Simulation summary

crystal	symmetry	case	theory	remark	result
monoclinic Al2Se5 (aluminum selenide)	C2/m	-3% uniaxial strain along [010], other dimensions held	SevenNet-0+D3(BJ) (machine-learned potential)	without LO-TO splitting	highest optical phonon frequency at Γ 407 cm⁻¹
monoclinic indium sesquioxide (In2O3)	C2/m	+3% uniaxial strain along [100]	HSE06 hybrid DFT	-	d_max from In to its first coordination shell 2.814 Å; average strain perpendicular to the loading direction -0.648 %